{"compound": "TiN", "space_group": "Fm-3m", "system": "Mn dopant at an Ti lattice site, cation-plane coherent TB on (111),", "method": "RPBE on r²SCAN geometries", "remark": "not checked against measurements", "segregation energy (on the site nearest the fault plane, negative if bound) [eV]": 0.060, "segregation energy (on the lowest site near the fault, negative if bound) [eV]": -0.007}